Calculated properties

Compound	Space group	Case	Theory	Remark	Result
TaSe2	R-3m	+2.25% shear strain between [1-100] and [11-20]	optB88-vdW	-	density of states within about 0.2 eV of the Fermi level 0.572 states/eV per atom; mean Fermi velocity 4.729 10⁵ m/s
Hf1 O4 Pb1	Cmmm, orthorhombic	on the lattice of HfSnO4	GLLB-SC	-	calculated smallest direct gap 3.545 eV
Cd3 Mg2 S4 Se1	Cm, monoclinic	-	HSE06 hybrid DFT	doubtful: it includes the strain energy of another functional's geometry	energy of mixing from Mg2Cd3Se5 and Mg2Cd3S5 in the Cm structure 10.45 meV/atom
Cd5 Hg1 Se4 Te2	P3m1, trigonal	-	GGA-PBEsol	-	shear modulus (Hill average) 13.78 GPa; Young's modulus (Hill average) 37.68 GPa; elastic constant C11 66.36 GPa; elastic constant C12 40.60 GPa; elastic constant C13 33.42 GPa; elastic constant C33 76.66 GPa